At the DFT (r2SCAN) level, H at the Σ7 (321)[1̄11] STGB of bcc W (ground-state solute position, one solute per 0.94 nm² of boundary) shows a shortest H-W distance from the solute of 1.91 Å, a Bader charge of the H solute of -0.49 e and a Voronoi volume of the H solute of 11.6 Å³.